DFT results

compound	system	theory	remark	result
aqueous Ge-O scission with the HF/H3O⁺ pair as the etchant (GeCl(OH)2-OGeH3 cluster for GeO2)	reactants plus 3 explicit H2O, preformed etchant complex conc. 1 M, associative mechanism	LC-ωPBE-D3(BJ)/SMD//B3LYP-D4	this method missed its lab check	Gibbs energy barrier at 25 °C (largest rise from the reactants or any minimum reached first) 44.5 kJ/mol; log10 of the Eyring rate per bond in s⁻¹ (25 °C, 1 mol/L of preassociated etchant) 5.0
Si(OSiH3)2(SiH3)-H + HF2⁻ (Si-H cleavage in water, Si native oxide cluster model)	associative pathway, 3 additional explicit waters, etchant concentration 1 mol/L	PBE0-D3(BJ)/SMD//B3LYP-D4	this method missed its lab check; a lower path may exist	Gibbs energy barrier at 25 °C (largest rise from the reactants or any minimum reached first) 107.0 kJ/mol; log10 of the Eyring rate per bond in s⁻¹ (25 °C, 1 mol/L of etchant) -5.9
splitting of the Si(OH)3-OB(OH)2 cluster (borosilicate glass model) at its Si-O linkage by HF with H3O⁺ participation in aqueous medium	reactants plus 3 explicit H2O, preformed etchant complex conc. 1 M, associative mechanism	LC-ωPBE-D3(BJ)/SMD//B3LYP-D4	this method missed its lab check	Gibbs energy barrier at 25 °C (largest rise from the reactants or any minimum reached first) 62.0 kJ/mol; log10 of the Eyring rate per bond in s⁻¹ (25 °C, 1 mol/L of preassociated etchant) 1.9
the aqueous cleavage of the Ge-Si bond of GeH-Si at a corner of a ten-atom cage cut from silicon and capped with H, as on a (111) face, with Si elsewhere (a cluster model of SiGe) by water	3 further explicit waters, in pure water, an alternative to the lowest path found, direct path with no adduct	ωB97M-V/C-PCM//B3LYP-D4	this method missed its lab check; ωB97M-V's barriers for Ge and SiGe are far above those from measured etch rates	Gibbs energy barrier at 25 °C (largest rise from the reactants or any minimum reached first) 208.9 kJ/mol
the aqueous cleavage of the Si-O bond of Si(OH)3-OB(OH)3⁻ (a cluster model of borosilicate glass) by water (helped by H3PO4)	3 further explicit waters, etchant at 1 mol/L, associative path	r2SCAN-D4/SMD//B3LYP-D4	this method missed its lab check	Gibbs energy barrier at 25 °C (largest rise from the reactants or any minimum reached first) 72.5 kJ/mol; log10 of the Eyring rate per bond in s⁻¹ (25 °C, 1 mol/L of etchant) 0.1
the aqueous cleavage of the Ge-H bond of Ge(SiH3)(OH)2-H (a cluster model of SiGe) by water	3 further explicit waters, in pure water, associative path	LC-ωPBE-D3(BJ)/SMD//B3LYP-D4	this method missed its lab check; ωB97M-V's barriers for Ge and SiGe are far above those from measured etch rates	Gibbs energy barrier at 25 °C (largest rise from the reactants or any minimum reached first) 145.3 kJ/mol; log10 of the Eyring rate per bond in s⁻¹ (25 °C, in pure water) -12.7
aqueous GeH2(SiH3)-OH + HF2⁻ reaction (Ge–O cleavage, SiGe cluster model)	3 extra explicit H2O, [etchant] = 1 M, associative alternative to the lowest pathway found	PBE0-D3(BJ)/SMD//B3LYP-D4	this method missed its lab check; rough, as a constrained structure stands in for a saddle	Gibbs energy barrier at 25 °C (largest rise from the reactants or any minimum reached first) 52.7 kJ/mol
hydrolytic cleavage of the Ge–O bond in a Ge(OH)3-OSiH3 cluster representing the oxide of SiGe in water	+3 explicit H2O, pure H2O, associative	ωB97M-V/C-PCM//B3LYP-D4	this method missed its lab check	Gibbs energy barrier at 25 °C (largest rise from the reactants or any minimum reached first) 55.4 kJ/mol; log10 of the Eyring rate per bond in s⁻¹ (25 °C, in pure water) 3.1
F⁻-mediated splitting of Ti(OH)3-OTi(OH)3 (TiO2 model cluster) at its Ti–O bond under aqueous conditions	explicit solvation by 3 extra H2O, etchant conc. 1 M, alternate mechanism to the lowest found, via initial addition of the new ligand to the metal	ωB97M-V/C-PCM//B3LYP-D4	this method missed its lab check; the metal has fewer neighbors than in many solids, so may react far more easily than its film; the metal may hold too few waters; ωB97M-V's barriers on metals are below measured ones; forms with a further bridge, which can be much lower, were left out	Gibbs energy barrier at 25 °C (largest rise from the reactants or any minimum reached first) 54.7 kJ/mol
the aqueous cleavage of the Ti-O bond of TiF3-OTi(OH)3 (a cluster model of TiO2) by HF	3 further explicit waters, etchant at 1 mol/L, a path on which the metal first binds the new group	LC-ωPBE-D3(BJ)/SMD//B3LYP-D4	this method missed its lab check; rough, as its top isn't a saddle; the metal has fewer neighbors than in many solids, so may react far more easily than its film; the metal may hold too few waters; ωB97M-V's barriers on metals are below measured ones; forms with a further bridge, which can be much lower, were left out	Gibbs energy barrier at 25 °C (largest rise from the reactants or any minimum reached first) 40.7 kJ/mol; log10 of the Eyring rate per bond in s⁻¹ (25 °C, 1 mol/L of etchant) 5.7
aqueous oxidation of the Si-P bond of SiH2(OH)-PH2 (a cluster model of phosphorus-doped silicon) by HO2⁻	stepwise oxidative pathway, 1 M etchant, 3 added explicit waters	PBE0-D3(BJ)/SMD//B3LYP-D4	this method missed its lab check	Gibbs energy barrier at 25 °C (largest rise from the reactants or any minimum reached first) 41.8 kJ/mol; log10 of the Eyring rate per bond in s⁻¹ (25 °C, 1 mol/L of etchant) 5.5
the aqueous cleavage of the Si-O bond of Si(NH2)3-OSiH3 (a cluster model of silicon oxynitride) by HF2⁻	3 further explicit waters, etchant at 1 mol/L, an alternative to the lowest path found, associative path	PBE0-D3(BJ)/SMD//B3LYP-D4	this method missed its lab check	Gibbs energy barrier at 25 °C (largest rise from the reactants or any minimum reached first) 87.1 kJ/mol
aqueous Ga(OH)2(H2O)-AsH2 + OH⁻ reaction (Ga–As cleavage, GaAs cluster model)	1 further explicit water, etchant at 1 mol/L, an alternative to the lowest path found, hydrolysis	LC-ωPBE-D3(BJ)/SMD//B3LYP-D4	this method missed its lab check; the metal has fewer neighbors than in many solids, so may react far more easily than its film; the metal may hold too few waters; with so few waters the separated reactants lie too high, so the etchant seems too reactive; ωB97M-V's barriers on metals are below measured ones	Gibbs energy barrier at 25 °C (largest rise from the reactants or any minimum reached first) 107.9 kJ/mol
aqueous In(OH)2(H2O)-NHIn(OH)2(H2O) + OH⁻ reaction (In–N cleavage, InN cluster model)	microsolvated by 3 additional H2O, c(etchant) = 1 mol/L, bond hydrolysis	ωB97M-V/SMD//B3LYP-D4	this method missed its lab check; the metal has fewer neighbors than in many solids, so may react far more easily than its film; the metal may hold too few waters; ωB97M-V's barriers on metals are below measured ones; forms with a further bridge, which can be much lower, were left out	Gibbs energy barrier at 25 °C (largest rise from the reactants or any minimum reached first) 56.7 kJ/mol; log10 of the Eyring rate per bond in s⁻¹ (25 °C, 1 mol/L of etchant) 2.9
F⁻-induced Si–N bond scission in Si(NH2)2F-NHSiH3 (a cluster representing silicon nitride) in water	no further explicit waters, etchant at 1 mol/L, associative path	r2SCAN-D4/SMD//B3LYP-D4	this method missed its lab check; with so few waters the separated reactants lie too high, so the etchant seems too reactive; ωB97M-V's Si-N barriers are far below those from measured etch rates	Gibbs energy barrier at 25 °C (largest rise from the reactants or any minimum reached first) 121.1 kJ/mol; log10 of the Eyring rate per bond in s⁻¹ (25 °C, 1 mol/L of etchant) -8.4
Si-O bond scission in Si(OH)3-OZr(OH)3 (Zr silicate cluster model) by aqueous F⁻	3 extra explicit H2O, [etchant] = 1 M, associative alternative to the lowest pathway found	r2SCAN-D4/SMD//B3LYP-D4	this method missed its lab check; the metal has fewer neighbors than in many solids, so may react far more easily than its film; the metal may hold too few waters; forms with a further bridge, which can be much lower, were left out	Gibbs energy barrier at 25 °C (largest rise from the reactants or any minimum reached first) 61.8 kJ/mol